Simulation summary

We ran LAK on Hg3SbS4 [P-43m] and found that its electronic DOS in a window of about ±0.2 eV centered on the Fermi energy is 0.629 states/eV per atom.
We ran SG4 on hexagonal Y₃PtAl₃Si₂ [P6̄2m, No. 189] and found that its electronic DOS in a window of about ±0.2 eV centered on the Fermi energy is 0.388 states/eV per atom, its Voigt–Reuss–Hill shear modulus is 72.82 GPa, its VRH-averaged elastic modulus E is 178.3 GPa, its elastic stiffness constant C11 is 176.7 GPa, its elastic stiffness constant C12 is 67.34 GPa and its elastic stiffness constant C13 is 69.25 GPa.
When orthorhombic TiRh₅ [Cmmm, No. 65] (+1% uniaxial strain along [001]) is calculated with LDA, the electronic DOS in a window of about ±0.2 eV centered on the Fermi energy is 1.053 states/eV per atom, the strain energy per atom is 1.223 meV per atom and the uniaxial stress σ (positive in tension) is 2.788 GPa.
When KRbAuBr3F [Pm] is calculated with r²SCAN, the electronic DOS in a window of about ±0.2 eV centered on the Fermi energy is 0.433 states/eV per atom.
We ran r2SCAN+SOC on hexagonal Zr₃In [P6₃/mmc, No. 194] and found that its electronic DOS in a window of about ±0.2 eV centered on the Fermi energy is 0.891 states/eV per atom.
We ran WC on hexagonal Mo₃Rh₂Ni [P6̄m2, No. 187] and found that its electronic DOS in a window of about ±0.2 eV centered on the Fermi energy is 0.946 states/eV per atom.
We ran GGA-PBEsol on orthorhombic IrB [Pnma, No. 62] and found that its electronic DOS in a window of about ±0.2 eV centered on the Fermi energy is 0.118 states/eV per atom and its relative energy E_rel (reference: P4/nmm structure) is -5.12 meV per atom.
When orthorhombic ScPdAg [Cmcm, No. 63] is calculated with HSE06, the electronic DOS in a window of about ±0.2 eV centered on the Fermi energy is 0.347 states/eV per atom, the Voigt–Reuss–Hill shear modulus is 38.56 GPa, the VRH-averaged elastic modulus E is 103.1 GPa, the VRH Poisson's ratio is 0.337, the longitudinal wave velocity of the polycrystalline aggregate is 4.397 km s⁻¹ and the vt (polycrystal) is 2.179 km s⁻¹.
We ran optB88-vdW on rhombohedral NbS₂ [R3̄m, No. 166] and found that its electronic DOS in a window of about ±0.2 eV centered on the Fermi energy is 0.649 states/eV per atom and its mean Fermi velocity ⟨vF⟩ is 4.076 10⁵ m/s.
When monoclinic Cu₃AsTe₂Se₂ [C2, No. 5] (+3% uniaxial strain along [001], other dimensions held) is calculated with GGA-PBEsol, the electronic DOS in a window of about ±0.2 eV centered on the Fermi energy is 0.402 states/eV per atom, the strain energy per atom is 5.461 meV per atom and the uniaxial stress σ (positive in tension) is 2.418 GPa.
When Nb2IrPd [P4/mmm] is calculated with MS2, the electronic DOS in a window of about ±0.2 eV centered on the Fermi energy is 0.743 states/eV per atom and the mean Fermi velocity ⟨vF⟩ is 5.169 10⁵ m/s.
When tetragonal Ba₂Mg [I4/mmm, No. 139] is calculated with WC, the electronic DOS in a window of about ±0.2 eV centered on the Fermi energy is 1.247 states/eV per atom and the mean Fermi velocity ⟨vF⟩ is 3.307 10⁵ m/s.